[HSE06 on r2SCAN geometries] ZnO (space group P63mc) doped with 2.6×10²¹ cm⁻³ Bi (6.25% of the Zn sublattice), neutral dopants in a periodic supercell, undoped r2SCAN lattice parameters, without SOC (remark: this method missed its lab check): rise of the absorption edge (undoped host with as many electrons in rigid bands) = 1.999 eV, optical effective mass (undoped host with as many electrons in rigid bands) = 0.550 m_e, unscreened plasma energy (undoped host with as many electrons in rigid bands) = 2.57 eV
[r2SCAN+rVV10] rhodium (111) surface, bare before adsorption, with 8.0 × 10¹⁴ F atoms/cm² adsorbed, cell area 0.75 nm² (remark: r2SCAN+rVV10's magnetism here may be an artefact): mean Bader charge before the modification (surface Rh bonded to 1 F of the added atoms) = -0.05 e, mean Bader charge after the modification (surface Rh bonded to 1 F of the added atoms) = 0.26 e, mean length of the intact back bonds to Rh before the modification (surface Rh bonded to 1 F of the added atoms) = 2.668 Å, mean length of the intact back bonds to Rh after the modification (surface Rh bonded to 1 F of the added atoms) = 2.666 Å
[r2SCAN] HfZrO4 [Pc], Al on Zr's site next to Si on Hf's site, an ordered alloy, in its lowest form at each charge (remark: not checked against measurements): relaxation volume (charge -1, Fermi level at the valence band top) = -5.9 Å³, relaxation volume (charge -1, Fermi level at the conduction band bottom) = -8.0 Å³, slope of the formation energy with tensile biaxial strain in the (001) plane (charge -1, Fermi level at the valence band top) = 100 meV/%, slope of the formation energy with tensile strain under uniaxial stress along [100] (charge -1, Fermi level at the valence band top) = -68 meV/%
[ωB97X-D3(BJ)] encounter complex for gas-phase formation of W(N(CH3)2)Br4 and SiH3Br from WBr5 and SiH3N(CH3)2 by ligand exchange, doublet state: entropy at 298 K and 1 bar relative to the separated reactants = -207.1 J/(mol K), total Hirshfeld charge on the first reactant's atoms = -0.14 e, net spin population on the first reactant's atoms = 0.98
[CCSD(T) with measured sublimation enthalpies] reaction RuCp2(g) + 15/2 O3(g) → Ru(s) + 10 CO2(g) + 5/2 H2(g) + 5/2 H2O(g): reaction enthalpy at 298 K = -60.75 eV
[rev-vdW-DF2//r2SCAN+rVV10] CdF2 (111) surface, reaction Cd* + F* + C2H6(g) → Cd(C2H5)* + HF(g) at a top Cd atom (originally bonded to 7 F), cell area 1.50 nm² (remark: not checked against measurements; a state may be metastable): reaction energy of the ligand's uptake = 1.90 eV
[LAK on r2SCAN geometries] amorphous In-Ga-Zn oxide (In:Ga:Zn = 1:3:2), O atom (bonded to 2 In and 1 Ga; 3.24 Å from the defect) at interstitial H (charge -1; as a hydroxyl; nearest metals Zn at 2.7 Å, Ga at 2.7 Å, Ga at 2.9 Å, In at 2.9 Å and Ga at 3.2 Å) (remark: such values missed their lab check; a learned potential made the glass; metals trap two of the electrons, and in HSE06 such forms are almost never as stable as charge +1): quadrupole coupling C_Q of ¹⁷O = 5.12 MHz
[DD-PBE0 on HSE06 geometries] h-BN [P63/mmc], Mg on B's site next to Mg on B's site, at the measured lattice, charge -1, spin 1/2, about C1 symmetry, nucleus: N with 1 B at 1.38 Å and 2 Mg at 1.92 to 2.00 Å, with the most spin (remark: this charge is never the stable one): isotropic ¹⁴N hyperfine coupling a = 30.8 MHz, axial ¹⁴N hyperfine coupling b (A∥ = a + 2b) = 39.0 MHz, quadrupole coupling eQVzz/h of ¹⁴N = 4.43 MHz, net spin on the atom (in its Voronoi cell) = 0.797 electrons